Computed values

| Formula | Case | Functional | Remark | Bader charge of the reacting O atom at the transition state [e] | Bader charge of the reacting Mo atom at the transition state [e] | Bader charge of the reacting C atom at the transition state [e] |
|---|---|---|---|---|---|---|
| amorphous SiO2 film surface with an areal OH density of 4.1/nm² | reaction Mo(cht)(CO)3 → Mo(cht)(CO)2* + CO (Mo(cht)(CO)3 = tricarbonyl(cycloheptatriene)molybdenum), 1.45 nm² periodic slab model | r2SCAN+rVV10 | one patch of a glass that a learned potential made; the slab has a lower form | -1.48 | 1.37 | 1.15 |